{"compound": "SnGe2SiO8", "space_group": "C2/m", "system": "-0.5% uniaxial strain along [001]", "method": "PBE+D3(BJ)", "calculated E_gap [eV]": 1.73}
{"compound": "SnIn2Ag4Sb", "space_group": "Pmm2, #25", "system": "under an applied pressure of 3 GPa", "method": "PBE", "average volume per atom [Å^3/atom]": 21.6}